Calculated properties

[GW (G0W0 from HSE06)] ordered Ge0.5Sn0.5S1.5Se0.5 (space group Pm): computed direct gap Eg,dir = 1.723 eV